Simulation summary

When MgScAl$_{6}$ (P4/mmm) (ε$_{biax}$ = -1% in the (001) plane) is calculated with WC, the electronic density of states near the Fermi level (within about 0.2 eV) is 0.385 states/eV per atom.